First-principles data

TPSS gives CoAuSi₂ in Pmn2₁ (-3.6% uniaxial deformation along [100]) an electronic density of states near the Fermi level (within about 0.2 eV) of 0.371 states/eV per atom.
DFT-PBEsol predicts that Sr2FeTaO6 in P4/mmm (+0.8% uniaxial strain along [100]) has an electronic density of states near the Fermi level (within about 0.2 eV) of 0.275 states/eV per atom, a spin polarisation of the electronic states near the Fermi level of -42.83 % and a largest atomic spin magnetic moment of 3.030 μB.
DFT-PBE predicts that Li₂AuTl in F4̄3m has an electronic density of states near the Fermi level (within about 0.2 eV) of 0.310 states/eV per atom and a mean carrier speed at the Fermi energy of 10.22 10⁵ m/s.
DFT-PBE gives VMoTe₄ in P6̄m2 an electronic density of states near the Fermi level (within about 0.2 eV) of 0.198 states/eV per atom, a spin polarisation of the electronic states near the Fermi level of -32.28 % and a largest atomic spin magnetic moment of 1.279 μB.